Calculated properties

rhombohedral TaInMn2O6 (space group R3, No. 146) | r²SCAN+U | logarithmic derivative of the magnetic moment with respect to volume 0.09 | incompressibility K 174 GPa
Zr4Co3Zn (space group Pmm2) | DFT (r2SCAN) | logarithmic derivative of the magnetic moment with respect to volume 2.81 | incompressibility K 123 GPa
CaTi3O(PO4)3 (space group P21/m) | r²SCAN+U | logarithmic derivative of the magnetic moment with respect to volume 0.17 | incompressibility K 80.8 GPa
triclinic Al7Mo4Ce4C3 (space group P-1, No. 2) | DFT (r2SCAN) | logarithmic derivative of the magnetic moment with respect to volume 3.49 | incompressibility K 106 GPa
cubic Pd3EuB (space group Pm-3m, No. 221) | DFT (r2SCAN) | logarithmic derivative of the magnetic moment with respect to volume 0.01 | incompressibility K 130 GPa
orthorhombic Mn11Ge8 (space group Pnma, No. 62) | DFT (r2SCAN) | logarithmic derivative of the magnetic moment with respect to volume 1.05 | incompressibility K 85.1 GPa
HfVGe (space group I4/mmm) | DFT (r2SCAN) | logarithmic derivative of the magnetic moment with respect to volume 4.78 | incompressibility K 140 GPa
rhombohedral GaCo3Sc2 (space group R-3m, No. 166) | DFT (r2SCAN) | logarithmic derivative of the magnetic moment with respect to volume 1.30 | incompressibility K 122 GPa